Calculated properties

rVV10 gives the point defect Sb_Zn in ordered Hg₀.₇₅Zn₀.₂₅S (P-43m) (on 1 of 4 sublattice sites) (remark: doubtful: it includes the strain energy of another functional's geometry) a substitution energy E_sub of 2.10 eV.
PET-MAD-S 1.6 (machine-learned potential) gives MgBePo₂ (P-4m2) a bulk elastic modulus of 37 GPa.
PET-OMat-S (machine-learned potential) predicts that TaV₂Fe₃ (P4/mmm) has an E_form of -0.15 eV per atom.
rev-vdW-DF2 predicts that the point defect Au_Ag (q = 0) (12-fold site) in Au₈Ag₃In₂ (Cmmm) (supercell size: 26 atoms, reference: pure elements) (remark: doubtful: it includes the strain energy of another functional's geometry) has an E_form of 0.07 eV.
r²SCAN+rVV10 gives the point defect V_O (q = 0) in LuFe₄Cu₃O₁₂ (Im-3) (supercell size: 40 atoms, reference: pure elements) (remark: doubtful: it includes the strain energy of another functional's geometry) an E_form of 2.67 eV.
r²SCAN predicts that a (100) slab of ordered Cd₀.₆Zn₀.₄S (C2) (17.9 Å thick) has an EA of 4.86 eV.
r²SCAN gives Sr₂MgSb₂ (Cmc2₁) an atomic volume of 34.3 A^3/atom.
HSE predicts that a (10-10) slab of La₆In₂Al (P-62m) (21.9 Å thick) (remark: doubtful: it includes the strain energy of another functional's geometry) has a surface formation energy of 0.87 J m⁻².
GGA-PBEsol predicts that the point defect Ca_Mg (q = 0) in Ca₄Mg₃H₁₄ (P-62m) (cell size N_atoms = 63) has a mean outward relaxation of the nearest neighbours around the defect of 0.100 angstrom and a largest host-atom relaxation distance of 0.863 angstrom.
PET-OMat-S (machine-learned potential) predicts that a neutral Ge interstitial in Ba5Ge2Bi (I4/mcm) (32-atom cell, from the pure elements) has an E_form of 0.15 eV.
r²SCAN predicts that CsRbKCdF₅ (Imm2) has an average distance d_avg from Rb to the 7 nearest atoms of 2.821 angstrom.
r²SCAN predicts that ordered Cs₁.₅K₀.₅TeCl₄I₂ (P-4m2) (remark: doubtful: the cell and its end members may not have kept one structure) has an alloy formation enthalpy from the I4/mmm parent compounds Cs₂TeCl₄I₂ and K₂TeCl₄I₂ of 2.918 meV per atom.
GGA-PBEsol predicts that RbNaPb2As2 (Cm) has a calculated band gap E_g of 0.25 eV.
HISS predicts that a (10-10) slab of Zr₃Ti₃Ge₂Si (P-62m) (12.1 Å thick) has an electronic density of states near the Fermi level (within about 0.2 eV) of 0.479 states/eV per atom.
r²SCAN predicts that a (0001) slab of Ba₆Sr₈Ca (R-3) (8.5 Å thick) has a work function Φ of 2.65 eV.
r²SCAN predicts that NiAuIn₄ (P4/mmm) has an atomic volume of 21.5 A^3/atom.
GGA-PBEsol gives MgPt2AlGa (Fmm2) a calculated band gap E_g of 0.00 eV.
GGA-PBEsol gives Ru₂Pt₂NiAl₅ (P4/mmm) a lowest ω_opt(Γ) (< 0 if imaginary) of 61.76 1/cm.
LDA predicts that the (100) surface of Au4Ag3Sn2 (C2/m) (4.4 Å film) (remark: doubtful) has an electronic density of states near the Fermi level (within about 0.2 eV) of 0.499 states/eV per atom.
LDA predicts that the point defect Ag_In (site 1 of 2) in epsilon-InSe (on 1 of 16 sublattice sites) (remark: doubtful: it includes the strain energy of another functional's geometry) has a substitution energy E_sub of 1.70 eV.
r²SCAN+rVV10 predicts that the point defect Te_Bi in rhombohedral BiFeO₃ (R3c) (on 1 of 6 sublattice sites) has a substitution energy E_sub of 2.10 eV.
GGA-PBEsol gives a thin (10-10)-oriented layer of Na₃Ba₃As₂Bi (thickness t ≈ 7 Å (ordered-cell indices), Sr substitution at the outermost Ba sites) an average nearest-neighbor distance of 3.019 angstrom, a distance between the outermost atomic planes of 5.623 angstrom and a distance from a substituted site to the nearest host atom in the film of 2.973 angstrom.
HSE gives ScGa₂CrO₆ (R3) an E_form of -2.46 eV per atom.
r²SCAN gives CaIrGaAl (R3m) an atomic volume of 20.9 A^3/atom.